DFT results

According to r²SCAN ΔSCF, an In atom (with a share of the trapped electrons; neighbours O at 2.16, 2.22, 2.26 and 2.28 Å; nearest metal In at 2.87 Å; 1.91 Å from the defect) at an O vacancy with one H 2.3 Å away (charge -1; as H on metal; the missing O was bonded to 3 In; the metals nearest to the vacant site are In at 1.5 Å, In at 1.9 Å, In at 2.3 Å, In at 3.1 Å and In at 3.5 Å) in amorphous oxide with a metal composition of In:Ga:Zn = 10:1:1 (remark: not checked against measurements; a learned potential made the glass; it may ionize in a larger cell; metals trap two of the electrons, and in HSE06 such forms are almost never as stable as charge +1; without the cell's charged background, about 0.2 eV higher per unit of positive charge) has a core-level In 3d binding-energy shift (relative to its element's mean in the defect-free film) of -0.14 eV.
According to HSE06 ΔSCF on r²SCAN geometries, an In atom (neighbours O at 2.08, 2.10, 2.11, 2.13 and 2.16 Å; nearest metal Ga at 2.88 Å) in amorphous oxide with a metal composition of In:Ga:Zn = 2:3:1 (quenched, defect-free, sample ID 8) (remark: not checked against measurements; a learned potential made the glass) has a core-level In 3d binding-energy shift (relative to its element's mean in the defect-free film) of -0.30 eV.
According to LAK ΔSCF on r²SCAN geometries, an In atom (with a share of the trapped electrons; neighbours O at 2.15, 2.17, 2.29 and 2.44 Å; nearest metal Zn at 2.75 Å; 3.81 Å from the defect) at interstitial H (charge -1; as a hydroxyl; nearest metals Zn at 2.4 Å, Ga at 2.4 Å, Ga at 2.5 Å, Ga at 2.7 Å and In at 2.9 Å) in amorphous oxide with a metal composition of In:Ga:Zn = 3:2:1 (remark: not checked against measurements; a learned potential made the glass; metals trap two of the electrons, and in HSE06 such forms are almost never as stable as charge +1; includes a lasting rearrangement of the glass; without the cell's charged background, about 0.2 eV higher per unit of positive charge) has a core-level In 3d binding-energy shift (relative to its element's mean in the defect-free film) of 0.00 eV.
According to LAK ΔSCF on r²SCAN geometries, an In atom (neighbours O at 2.18, 2.19, 2.19, 2.21 and 2.23 Å; H at 1.96 Å; nearest metal In at 3.05 Å; 1.96 Å from the defect) at interstitial H (charge -1; as H on metal; nearest metals In at 2.0 Å, In at 2.0 Å, Zn at 2.6 Å, Zn at 3.0 Å and Ga at 3.2 Å) in amorphous oxide with a metal composition of In:Ga:Zn = 5:1:3 (remark: not checked against measurements; a learned potential made the glass; usually not the lowest form at this charge; without the cell's charged background, about 0.2 eV higher per unit of positive charge) has a core-level In 3d binding-energy shift (relative to its element's mean in the defect-free film) of 0.07 eV.
At the r²SCAN ΔSCF level, an In atom (with a share of the trapped electrons; neighbours O at 2.11, 2.12, 2.25 and 2.26 Å; nearest metal Ga at 2.67 Å; 3.15 Å from the defect) at interstitial H (charge -1; as a hydroxyl; nearest metals Ga at 2.3 Å, Ga at 2.5 Å, In at 2.5 Å, In at 3.2 Å and In at 3.2 Å) in amorphous In-Ga oxide (In:Ga = 1:1) (remark: not checked against measurements; a learned potential made the glass; metals trap two of the electrons, and in HSE06 such forms are almost never as stable as charge +1; includes a lasting rearrangement of the glass; without the cell's charged background, about 0.2 eV higher per unit of positive charge) shows a core-level In 3d binding-energy shift (relative to its element's mean in the defect-free film) of -0.51 eV.
According to r²SCAN ΔSCF, an In atom (neighbours O at 2.17, 2.18, 2.18, 2.20, 2.22 and 2.29 Å; nearest metal Zn at 3.15 Å) in a-InZnO (In:Zn = 1:5) (quenched, defect-free, sample ID 4) (remark: not checked against measurements; a learned potential made the glass) has a core-level In 3d binding-energy shift (relative to its element's mean in the defect-free film) of -0.26 eV.
According to HSE06 ΔSCF on r²SCAN geometries, an In atom (neighbours O at 2.09, 2.15, 2.16 and 2.25 Å; H at 1.83 Å; nearest metal Ga at 3.21 Å; 1.83 Å from the defect) at interstitial H (charge -1; as H on metal; nearest metals In at 1.8 Å, In at 3.0 Å, Ga at 3.1 Å, Ga at 3.2 Å and Ga at 3.2 Å) in amorphous In-Ga-Zn oxide (In:Ga:Zn = 1:4:1) (remark: not checked against measurements; a learned potential made the glass; usually not the lowest form at this charge; includes a lasting rearrangement of the glass; without the cell's charged background, about 0.2 eV higher per unit of positive charge) has a core-level In 3d binding-energy shift (relative to its element's mean in the defect-free film) of -0.31 eV.
According to HSE06 ΔSCF on r²SCAN geometries, an In atom (neighbours O at 2.08, 2.13, 2.18 and 2.24 Å; H at 1.80 Å; nearest metal Zn at 3.10 Å; 1.8 Å from the defect) at two interstitial H from a split H2 (charge 0; as one H on metal and a hydroxyl; the metals nearest to either H are In at 1.8 Å, Zn at 2.3 Å, In at 2.6 Å, In at 2.8 Å and In at 3.2 Å) in a-InZnO (In:Zn = 5:1) (remark: not checked against measurements; a learned potential made the glass) has a core-level In 3d binding-energy shift (relative to its element's mean in the defect-free film) of -0.46 eV.
According to HSE06 ΔSCF on r²SCAN geometries, an In atom (neighbours O at 2.02, 2.08, 2.16 and 2.18 Å; H at 1.85 Å; nearest metal In at 3.17 Å; 1.85 Å from the defect) at an O vacancy with one H 3.1 Å away (charge -1; as H on metal; the missing O was bonded to 3 In; the metals nearest to the vacant site are In at 1.5 Å, In at 2.1 Å, In at 2.4 Å, Zn at 2.4 Å and In at 3.6 Å) in a-InZnO (In:Zn = 2:1) (remark: not checked against measurements; a learned potential made the glass; it may ionize in a larger cell; metals trap two of the electrons, and in HSE06 such forms are almost never as stable as charge +1; includes a lasting rearrangement of the glass; without the cell's charged background, about 0.2 eV higher per unit of positive charge) has a core-level In 3d binding-energy shift (relative to its element's mean in the defect-free film) of -0.13 eV.
At the r²SCAN ΔSCF on HSE06 geometries level, an In atom (bonded to 4 O at 2.10 to 2.12 Å and 1 N at 2.13 Å; bonded to the added N; 0.1 Å into the amorphous InGaZnO4 from the interface) at an O vacancy with added N (charge -1; 1.7 Å into the amorphous SiO2 from the interface) in a stack of model 2 of the amorphous SiO₂/amorphous InGaZnO₄ heterostructure (remark: atoms' shifts narrowly missed their lab check; one small model of the interface) shows a core-level In 3d binding-energy shift (relative to the mean line inside the amorphous InGaZnO4 without the defect) of -0.23 eV.
According to HSE06 ΔSCF on r²SCAN geometries, an In atom (with a share of the trapped electrons; neighbours O at 2.13, 2.18, 2.23 and 2.28 Å; H at 2.10 Å; nearest metal In at 3.02 Å; 1.98 Å from the defect) at an O vacancy holding one H (charge -1; as H on metal; the missing O was bonded to 2 In and 1 Ga; nearest metals In at 2.0 Å, In at 2.1 Å, Ga at 2.1 Å, Zn at 2.7 Å and Zn at 3.2 Å) in amorphous oxide with a metal composition of In:Ga:Zn = 2:1:1 (remark: not checked against measurements; a learned potential made the glass; it may ionize in a larger cell; metals trap two of the electrons, and in HSE06 such forms are almost never as stable as charge +1; without the cell's charged background, about 0.2 eV higher per unit of positive charge) has a core-level In 3d binding-energy shift (relative to its element's mean in the defect-free film) of -0.38 eV.
At the r²SCAN ΔSCF level, an In atom (with a share of the trapped electrons; neighbours O at 2.07, 2.18, 2.20, 2.37 and 2.37 Å; nearest metal In at 2.83 Å; 2.79 Å from the defect) at interstitial H (charge -1; as a hydroxyl; nearest metals Zn at 2.5 Å, Zn at 2.6 Å, In at 2.8 Å, Ga at 2.9 Å and Zn at 3.1 Å) in low-density non-crystalline InGaZnO₄ (mass density 5.24 g/cm³) (remark: not checked against measurements; a learned potential made the glass; the structure isn't a minimum in HSE06; metals trap two of the electrons, and in HSE06 such forms are almost never as stable as charge +1; without the cell's charged background, about 0.2 eV higher per unit of positive charge) shows a core-level In 3d binding-energy shift (relative to its element's mean in the defect-free film) of -0.40 eV.
At the HSE06 ΔSCF on r²SCAN geometries level, an In atom (neighbours O at 2.06, 2.10, 2.15, 2.17 and 2.18 Å; nearest metal In at 2.93 Å; 2.42 Å from the defect) at an O vacancy (charge +2; the missing O was bonded to 4 In; nearest metals In at 2.4 Å, In at 2.4 Å, In at 2.4 Å, In at 2.5 Å and In at 3.1 Å) in amorphous In2O3 (remark: not checked against measurements; a learned potential made the glass; without the cell's charged background, about 0.2 eV higher per unit of positive charge) shows a core-level In 3d binding-energy shift (relative to its element's mean in the defect-free film) of 0.07 eV.
According to HSE06 ΔSCF on r²SCAN geometries, an In atom (with a share of the trapped electrons; neighbours O at 2.14, 2.19, 2.22 and 2.32 Å; nearest metal In at 2.96 Å; 2.68 Å from the defect) at interstitial H (charge -1; as a hydroxyl; nearest metals Ga at 2.4 Å, In at 2.6 Å, In at 2.7 Å, In at 2.8 Å and In at 2.9 Å) in amorphous In-Ga oxide (In:Ga = 3:1) (remark: not checked against measurements; a learned potential made the glass; metals trap two of the electrons, and in HSE06 such forms are almost never as stable as charge +1; includes a lasting rearrangement of the glass; without the cell's charged background, about 0.2 eV higher per unit of positive charge) has a core-level In 3d binding-energy shift (relative to its element's mean in the defect-free film) of -0.31 eV.
At the PBEsol ΔSCF on r²SCAN geometries level, Mg on In's site next to a vacancy of P in zinc-blende InP (F-43m) (charge +2, atom: In with 3 P at 2.49 to 2.50 Å, 3.1 Å from the defect) (remark: such values missed their lab check, which had only other elements; one k-point can split like atoms by about 0.3 eV) shows a core-level In 3d binding-energy shift (relative to the perfect crystal) of 0.95 eV.
At the r²SCAN ΔSCF level, an In atom (neighbours O at 2.09, 2.10, 2.15, 2.15 and 2.20 Å; nearest metal Zn at 2.99 Å; 2.35 Å from the defect) at an O vacancy (charge +2; the missing O was bonded to 4 In; nearest metals In at 2.2 Å, In at 2.3 Å, In at 2.4 Å, In at 2.8 Å and Zn at 3.2 Å) in amorphous In-Zn oxide (In:Zn = 1:1) (remark: not checked against measurements; a learned potential made the glass; without the cell's charged background, about 0.2 eV higher per unit of positive charge) shows a core-level In 3d binding-energy shift (relative to its element's mean in the defect-free film) of 0.29 eV.